Computed values

We ran DD-PBE0+SOC on HgP₂ in Pna2₁ and found that its theoretical smallest valence-to-conduction band gap at the same k-point is 1.751 eV.

When BeMg₃Se₂Te₂ in Pmm2 is calculated with DFT-HSE06, the theoretical smallest valence-to-conduction band gap at the same k-point is 2.876 eV.

When AgNCO in Cmcm ((010) biaxial strain, ε = +0.8%) is calculated with r²SCAN+D3(BJ), the theoretical smallest valence-to-conduction band gap at the same k-point is 2.583 eV.

We ran DFT-HSE06 on KLa2F7 in Cmmm and found that its theoretical smallest valence-to-conduction band gap at the same k-point is 7.984 eV.

We ran DFT-HSE06 on CdInAlTe4 in I-4 and found that its theoretical smallest valence-to-conduction band gap at the same k-point is 1.968 eV.

We ran B1WC on B4PAsSb2 in Pmm2 (at 12 GPa) and found that its theoretical smallest valence-to-conduction band gap at the same k-point is 0.969 eV.

When SnSi₅ in I-4m2 (under 3 GPa) is calculated with mBJ, the theoretical smallest valence-to-conduction band gap at the same k-point is 0.847 eV.

When RbCdSbBr₃Cl₃ in P1 is calculated with SCAN, the theoretical smallest valence-to-conduction band gap at the same k-point is 3.396 eV.

We ran DFT-r2SCAN on TlScF6 in R-3 and found that its theoretical smallest valence-to-conduction band gap at the same k-point is 4.859 eV.

When NaAgGe2H6 in Pm is calculated with DFT-PBEsol, the theoretical smallest valence-to-conduction band gap at the same k-point is 1.971 eV.

When RbYIn₂F₆ in R3 (under 1.5 GPa) is calculated with DD-RSH-CAM, the theoretical smallest valence-to-conduction band gap at the same k-point is 5.487 eV.

We ran DFT-HSE06 on In₂Ga₂AlAs₅ in R3m and found that its theoretical smallest valence-to-conduction band gap at the same k-point is 0.719 eV and its reciprocal of the direction-averaged inverse hole effective mass is 0.130 m₀.

We ran HSE03 on MgCd2Zn4O7 in R3m and found that its theoretical smallest valence-to-conduction band gap at the same k-point is 1.474 eV.

Measurements on unstrained CdS (zincblende, F-43m) find a band gap of 2.4 eV (300 K, direct). We ran DFT-HSE06 on zinc-blende CdS in F-43m (+1% uniaxial strain along [001], other dimensions held) and found that its theoretical smallest valence-to-conduction band gap at the same k-point is 1.862 eV.

We ran DSH on BaSrZrS4 in P21/m (on the lattice of BaSrTiS4) and found that its theoretical smallest valence-to-conduction band gap at the same k-point is 3.893 eV.

We ran evGW@r²SCAN on Rb₂PdF₂Br₂ in Pmm2 (constrained to the Rb₂PdF₂Cl₂ lattice) and found that its theoretical smallest valence-to-conduction band gap at the same k-point is 4.985 eV.

We ran DFT-HSE06 on KSeO₂F (potassium fluoroselenite) in P2₁/m (uniaxially strained by -0.8% along [100]) and found that its theoretical smallest valence-to-conduction band gap at the same k-point is 5.209 eV, its energy difference ΔE with respect to the unstrained lattice is 0.133 meV atom⁻¹ and its uniaxial stress σ (positive in tension) is -0.290 GPa.

We ran DFT-HSE06 on HgAg₂SiTe₄ in I-42m and found that its theoretical smallest valence-to-conduction band gap at the same k-point is 0.642 eV.

When CsRbLi₂Se₂ in P4mm is calculated with DFT-HSE06, the theoretical smallest valence-to-conduction band gap at the same k-point is 3.268 eV, the reciprocal of the direction-averaged inverse hole effective mass is 0.903 m₀, the VRH shear modulus G is 12.11 GPa, the Hill-averaged Young's modulus is 30.06 GPa, the elastic constant C11 is 41.66 GPa and the elastic constant C12 is 10.62 GPa.

When ZrTeS4 in P2/m (+5.4% shear strain between [100] and [010]) is calculated with r²SCAN+D3(BJ), the theoretical smallest valence-to-conduction band gap at the same k-point is 1.244 eV.

We ran DFT-PBEsol on ordered Hg₀.₅Zn₀.₅Te in P-4m2 (remark: doubtful: the gap is so narrow that the bands may be crossed or inverted) and found that its theoretical smallest valence-to-conduction band gap at the same k-point is 0.026 eV.

When CsRbCdBe₂O₄ in Cm is calculated with DFT-HSE06, the theoretical smallest valence-to-conduction band gap at the same k-point is 3.983 eV.

When ordered Mg₀.₆Zn₀.₄O in C2/m is calculated with DFT-HSE06, the theoretical smallest valence-to-conduction band gap at the same k-point is 4.820 eV and the reciprocal of the direction-averaged inverse hole effective mass is 0.938 m₀.

When HgHfCl₆ in R-3 is calculated with r²SCAN+D3(BJ)-ATM, the theoretical smallest valence-to-conduction band gap at the same k-point is 2.580 eV.